Al2AgY (No. 12), neutral Al monovacancy, 36-atom host supercell
functional: hybrid DFT (HSE06)
density of states within about 0.4 eV of the Fermi energy: 0.428 states/eV per atom

NbTa2TiC4 (No. 123)
functional: optB88-vdW
density of states within about 0.4 eV of the Fermi energy: 0.327 states/eV per atom

AgTi3S6 (No. 163)
functional: DFT (LDA)
density of states within about 0.4 eV of the Fermi energy: 0.466 states/eV per atom

Ag2Pd9Fe (No. 123), neutral H interstitial defect, 24-atom host supercell
functional: DFT (r2SCAN)
density of states within about 0.4 eV of the Fermi energy: 0.762 states/eV per atom
spin polarization near the Fermi level: -25.42 %
net spin magnetic moment per cell: 10.92 μB
largest atomic spin magnetic moment: 3.498 μB

Y3Pt8Cu (Cm)
functional: hybrid DFT (HSE06)
density of states within about 0.4 eV of the Fermi energy: 0.431 states/eV per atom

PtHfTe4 (No. 164), neutral Te monovacancy (next to 3 Hf), 24-atom host supercell
functional: rVV10
density of states within about 0.4 eV of the Fermi energy: 0.419 states/eV per atom

Zr4AsSe5 (C2/m)
functional: DFT-PBEsol
density of states within about 0.4 eV of the Fermi energy: 0.386 states/eV per atom

Ga2TiZr2 (No. 12), Ta on the Ti site, site fraction 1/7
functional: HSE12
density of states within about 0.4 eV of the Fermi energy: 0.544 states/eV per atom

MnP-type platinum silicide, Mo on the Pt site, site fraction 1/16
functional: r2SCAN+SOC
density of states within about 0.4 eV of the Fermi energy: 0.243 states/eV per atom

Pd6PtRh (No. 123)
functional: TM
density of states within about 0.4 eV of the Fermi energy: 1.658 states/eV per atom

Nb3B4 (No. 12)
functional: r2SCAN+D3(BJ)-ATM
density of states within about 0.4 eV of the Fermi energy: 0.285 states/eV per atom

copper(III) fluoride (No. 204), neutral native F interstitial, 32-atom host supercell
functional: HSEsol
remark: doubtful: the cells may be in different spin or electronic states, so their differences needn't come from the stated change
density of states within about 0.4 eV of the Fermi energy: 0.273 states/eV per atom

Ga3RhSc2 (No. 194)
functional: DFT (r2SCAN)
remark: doubtful: the average over energy may be far from the value at the Fermi level itself, and can even change the other way
density of states within about 0.4 eV of the Fermi energy: 0.544 states/eV per atom

Ti3Zr4N7 (No. 2)
functional: BEEF-vdW
density of states within about 0.4 eV of the Fermi energy: 0.394 states/eV per atom

ZrS (P4/nmm)
functional: hybrid DFT (HSE06)
density of states within about 0.4 eV of the Fermi energy: 0.495 states/eV per atom

Y5Ni2Sn (Fmmm), neutral Sn vacancy, 32-atom cell
functional: TM
density of states within about 0.4 eV of the Fermi energy: 1.067 states/eV per atom

L12 Pt3Sn (Pm-3m), Li substituting for Sn, 1 in 8
functional: DFT (LDA)
density of states within about 0.4 eV of the Fermi energy: 0.454 states/eV per atom

CuTiSb (No. 139), neutral Cu monovacancy, 30-atom host supercell
functional: BEEF-vdW
density of states within about 0.4 eV of the Fermi energy: 0.658 states/eV per atom

Hf2Se3 (No. 163)
functional: vdW-DF2
density of states within about 0.4 eV of the Fermi energy: 0.519 states/eV per atom

AlTi2C MAX phase
functional: BEEF-vdW
density of states within about 0.4 eV of the Fermi energy: 0.396 states/eV per atom

CuZr4P (No. 124), neutral P-on-Cu antisite, 24-atom host supercell
functional: optB88-vdW
density of states within about 0.4 eV of the Fermi energy: 0.859 states/eV per atom

PbCd3S4 (No. 221)
functional: DFT (LDA)
density of states within about 0.4 eV of the Fermi energy: 0.126 states/eV per atom
mixing enthalpy with respect to Fm-3m PbS and Fm-3m CdS: 55.62 meV per atom

L10 NiFe (P4/mmm), Sn substituting for Fe, 1 in 16
functional: DFT-PBEsol
density of states within about 0.4 eV of the Fermi energy: 0.795 states/eV per atom
spin polarization near the Fermi level: -31.90 %
net spin magnetic moment per cell: 47.6 μB
largest atomic spin magnetic moment: 2.654 μB

AgRhPd (No. 10)
functional: DFT (r2SCAN)
density of states within about 0.4 eV of the Fermi energy: 1.228 states/eV per atom

BiBa4Se2 (No. 141), neutral Se monovacancy, 28-atom host supercell
functional: DFT-PBEsol
remark: doubtful: the average over energy may be far from the value at the Fermi level itself, and can even change the other way
density of states within about 0.4 eV of the Fermi energy: 0.762 states/eV per atom

ReMo2TaSe8 (No. 25), neutral Mo monovacancy (site 1 of 2), 24-atom host supercell
functional: MS-B86bl
density of states within about 0.4 eV of the Fermi energy: 0.414 states/eV per atom
spin polarization near the Fermi level: 4.84 %
largest atomic spin magnetic moment: 0.097 μB

La2ScPd4Sb3 (P-4m2)
functional: DFT-PBEsol
density of states within about 0.4 eV of the Fermi energy: 0.531 states/eV per atom
Voigt–Reuss–Hill shear modulus: 24.55 GPa
E_VRH: 68.09 GPa
stiffness matrix element C11: 139.6 GPa
stiffness matrix element C12: 68.27 GPa
stiffness matrix element C13: 87.24 GPa

Ca2Rh4InSb3 (P-4m2)
functional: r2SCAN+SOC
density of states within about 0.4 eV of the Fermi energy: 0.553 states/eV per atom

Al2ScSi (No. 119), neutral Al monovacancy (site 2 of 2), 36-atom host supercell
functional: hybrid DFT (HSE06)
density of states within about 0.4 eV of the Fermi energy: 0.343 states/eV per atom

CoIrRu (No. 107)
functional: DFT-PBEsol
density of states within about 0.4 eV of the Fermi energy: 1.220 states/eV per atom
spin polarization near the Fermi level: -4.04 %

SnZr3Te8 (No. 186)
functional: DFT (r2SCAN)
density of states within about 0.4 eV of the Fermi energy: 0.333 states/eV per atom

Fe4YAs2 (No. 136)
functional: DFT (r2SCAN)
density of states within about 0.4 eV of the Fermi energy: 0.479 states/eV per atom
spin polarization near the Fermi level: -55.93 %
largest atomic spin magnetic moment: 2.807 μB